Simulation summary

Q: What does r2SCAN give for Tb₁₂Os₅C₁₅ (P6̄2m)?
A: The shear modulus is 67.8 GPa, the Young's modulus is 173 GPa, the Poisson ratio is 0.27, the density is 9.95 g/cm³, the hydrostatic bulk modulus is 126 GPa and the universal anisotropy index is 0.67.

Q: What does r2SCAN give for MgMnSn (P4/nmm)?
A: The shear modulus is 29.8 GPa, the Young's modulus is 75.6 GPa, the Poisson ratio is 0.27, the density is 5.23 g/cm³, the hydrostatic bulk modulus is 54.4 GPa and the universal anisotropy index is 0.33.

Task: estimate the r2SCAN+U result for Ca₃LaTi₄O₁₂ (Pm).
Answer: shear modulus 97.1 GPa, Young's modulus 248 GPa, Poisson ratio 0.28, density 4.64 g/cm³, hydrostatic bulk modulus 188 GPa and universal anisotropy index 0.01

Q: What does r2SCAN give for IrCuAl₂ (Cmme)?
A: The shear modulus is 107 GPa, the Young's modulus is 271 GPa, the Poisson ratio is 0.27, the density is 9.68 g/cm³, the hydrostatic bulk modulus is 192 GPa and the universal anisotropy index is 0.20.

Q: What does r2SCAN+U give for KMn₂O₄ (P1̄)?
A: The shear modulus is 45.4 GPa, the Young's modulus is 115 GPa, the Poisson ratio is 0.27, the density is 3.74 g/cm³, the hydrostatic bulk modulus is 78.7 GPa and the universal anisotropy index is 2.3.

Q: What does r2SCAN give for ZrPdAgIn (F-43m)?
A: The shear modulus is 31.7 GPa, the Young's modulus is 88.1 GPa, the Poisson ratio is 0.39, the density is 9.45 g/cm³, the hydrostatic bulk modulus is 134 GPa and the universal anisotropy index is 7.2.

Task: estimate the r2SCAN result for Y₂HfAg (P4/mmm).
Answer: shear modulus 33.2 GPa, Young's modulus 85.8 GPa, Poisson ratio 0.29, density 7.64 g/cm³, hydrostatic bulk modulus 68.1 GPa and universal anisotropy index 0.89

Q: What does r2SCAN give for Ti2Mn3Si (P63/mmc)?
A: The shear modulus is 105 GPa, the Young's modulus is 237 GPa, the Poisson ratio is 0.13, the density is 5.92 g/cm³, the hydrostatic bulk modulus is 107 GPa and the universal anisotropy index is 0.04.